At the r2SCAN+rVV10 level, C12H16O6 in P-1 shows an electron density-of-states effective mass of 9.0 m_e, an effective density of states at the conduction band edge at 300 K of 6.8e+20 per cm³, an energy separation to the next conduction band of 0.01 eV, a hole effective mass of 6.1 m_e, a density of states effective mass of holes of 8.3 m_e and an effective density of states in the valence band at 300 K of 6e+20 per cm³.